First-principles data

According to r²SCAN, a Zn atom (bonded to 5 O; 3.62 Å from the defect) at an O vacancy holding two H (charge +2; as one H on metal and a hydroxyl; the missing O was bonded to 2 Ga and 2 Zn; nearest metals Zn at 1.5 Å, Ga at 1.9 Å, Zn at 2.2 Å, Ga at 2.3 Å and Ga at 3.3 Å) in non-crystalline In–Ga–Zn oxide with [In]:[Ga]:[Zn] = 1:3:2 (remark: not checked against measurements; a learned potential made the glass; without the cell's charged background, about 0.2 eV higher per unit of positive charge; with the core hole its sign may differ) has an initial-state Zn 1s binding energy relative to the average for zinc in the defect-free film of -0.24 eV and an initial-state zinc 1s core-electron binding energy minus that of the same atom without the defect of -0.21 eV. At the r²SCAN level, a Zn atom (bonded to 4 O; 3.86 Å from the defect) at an O vacancy holding one H (charge -1; as H on metal; the missing O was bonded to 4 Zn; nearest metals Zn at 1.9 Å, Zn at 1.9 Å, Zn at 2.0 Å, Zn at 2.5 Å and In at 3.0 Å) in amorphous In-Zn oxide (In:Zn = 1:5) (remark: not checked against measurements; a learned potential made the glass; it may ionize in a larger cell; metals trap two of the electrons, and in HSE06 such forms are almost never as stable as charge +1; without the cell's charged background, about 0.2 eV higher per unit of positive charge; with the core hole its sign may differ) shows an initial-state Zn 1s binding energy relative to the average for zinc in the defect-free film of 0.60 eV and an initial-state zinc 1s core-electron binding energy minus that of the same atom without the defect of 0.04 eV. According to r²SCAN, a Zn atom (bonded to 3 O and 1 H; to 4 O without the defect; 1.81 Å from the defect) (the higher in shift of 2 such) at an O vacancy holding one H (charge +1; as H on metal; the missing O was bonded to 1 In and 3 Zn; nearest metals Zn at 1.8 Å, Zn at 1.8 Å, Zn at 2.0 Å, In at 2.4 Å and Ga at 3.6 Å) in amorphous In-Ga-Zn oxide (In:Ga:Zn = 1:1:4) (remark: not checked against measurements; a learned potential made the glass; without the cell's charged background, about 0.2 eV higher per unit of positive charge; with the core hole its sign may differ) has an initial-state Zn 1s binding energy relative to the average for zinc in the defect-free film of 1.04 eV and an initial-state zinc 1s core-electron binding energy minus that of the same atom without the defect of 0.86 eV. At the r²SCAN level, a Zn atom (bonded to 4 O; 2.36 Å from the defect) (the higher in shift of 2 such) at an O vacancy holding two H (charge +2; as one H on metal and a hydroxyl; the missing O was bonded to 3 In; nearest metals In at 2.0 Å, In at 2.1 Å, In at 2.3 Å, Zn at 3.4 Å and In at 3.6 Å) in amorphous InZnO_x (In/Zn = 5/1) (remark: not checked against measurements; a learned potential made the glass; without the cell's charged background, about 0.2 eV higher per unit of positive charge; with the core hole its sign may differ) shows an initial-state Zn 1s binding energy relative to the average for zinc in the defect-free film of 0.64 eV and an initial-state zinc 1s core-electron binding energy minus that of the same atom without the defect of 0.59 eV. At the r²SCAN level, a Zn atom (bonded to 4 O and 1 H; to 4 O without the defect; 2.21 Å from the defect) at an O vacancy holding one H (charge +1; as H on metal; the missing O was bonded to 2 Ga and 1 Zn; nearest metals Ga at 1.8 Å, Ga at 1.9 Å, Zn at 2.6 Å, Zn at 2.9 Å and Ga at 3.3 Å) in amorphous GaZnO_x (Ga/Zn = 1/1) (remark: not checked against measurements; a learned potential made the glass; without the cell's charged background, about 0.2 eV higher per unit of positive charge; with the core hole its sign may differ) shows an initial-state Zn 1s binding energy relative to the average for zinc in the defect-free film of 0.48 eV and an initial-state zinc 1s core-electron binding energy minus that of the same atom without the defect of 0.06 eV. At the r²SCAN level, a Zn atom (neighbours O at 1.92, 1.92, 1.97 and 1.99 Å; nearest metal Ga at 3.10 Å; 3.15 Å from the defect) at interstitial H (charge +1; as a hydroxyl; nearest metals Ga at 2.3 Å, In at 2.8 Å, Ga at 3.0 Å, Zn at 3.1 Å and Ga at 3.2 Å) in non-crystalline In–Ga–Zn oxide with [In]:[Ga]:[Zn] = 1:4:1 (remark: not checked against measurements; a learned potential made the glass; includes a lasting rearrangement of the glass; without the cell's charged background, about 0.2 eV higher per unit of positive charge; with the core hole its sign may differ) shows an initial-state Zn 1s binding energy relative to the average for zinc in the defect-free film of -0.27 eV and an initial-state zinc 1s core-electron binding energy minus that of the same atom without the defect of 0.27 eV. At the r²SCAN level, a Zn atom (with a share of the trapped electrons; neighbours O at 1.92, 2.04 and 2.36 Å; nearest metal Zn at 2.43 Å; 1.55 Å from the defect) at an O vacancy with one H 2.4 Å away (charge -1; as H on metal; the missing O was bonded to 1 In and 2 Zn; the metals nearest to the vacant site are Zn at 1.5 Å, Zn at 1.6 Å, In at 2.4 Å, Zn at 2.8 Å and Zn at 2.9 Å) in amorphous In-Ga-Zn oxide (In:Ga:Zn = 5:1:6) (remark: not checked against measurements; a learned potential made the glass; it may ionize in a larger cell; metals trap two of the electrons, and in HSE06 such forms are almost never as stable as charge +1; without the cell's charged background, about 0.2 eV higher per unit of positive charge; with the core hole its sign may differ) shows an initial-state Zn 1s binding energy relative to the average for zinc in the defect-free film of 0.70 eV and an initial-state zinc 1s core-electron binding energy minus that of the same atom without the defect of 0.61 eV. According to r²SCAN, a Zn atom (with a share of the trapped electrons; neighbours O at 2.03, 2.04 and 2.04 Å; nearest metal In at 2.77 Å; 2.45 Å from the defect) at interstitial H (charge -1; as a hydroxyl; nearest metals Zn at 2.4 Å, Zn at 2.4 Å, Zn at 2.5 Å, Zn at 2.8 Å and In at 2.9 Å) in amorphous In-Ga-Zn oxide (In:Ga:Zn = 1:1:2) (remark: not checked against measurements; a learned potential made the glass; it may ionize in a larger cell; metals trap two of the electrons, and in HSE06 such forms are almost never as stable as charge +1; includes a lasting rearrangement of the glass; without the cell's charged background, about 0.2 eV higher per unit of positive charge; with the core hole its sign may differ) has an initial-state Zn 1s binding energy relative to the average for zinc in the defect-free film of 0.63 eV and an initial-state zinc 1s core-electron binding energy minus that of the same atom without the defect of 0.78 eV.